Crystal	Space group	Functional	Result
Cu1 S1 Se1 Y1	P3m1, trigonal	DFT-r2SCAN	density 5.01 g/cm³; energy above competing phases 3 meV/atom; cohesive energy 4.89 eV/atom
Ge1 Hf1	Pnma, orthorhombic	DFT-r2SCAN	density 11.49 g/cm³; energy above competing phases 2 meV/atom; cohesive energy 5.81 eV/atom; states at Fermi level 0.17 per eV per atom